monoclinic Li8Mn3Ti4O15 (No. 8) | r2SCAN+U | maximum local magnetic moment 3.83 μ_B | μ_0M 0.00 T | energy by which FM order is favored over the best competing order -261 meV per magnetic atom
tetragonal SrLaFeTiSiN3 (No. 129) | r²SCAN | volume per atom 15.0 Å³ per atom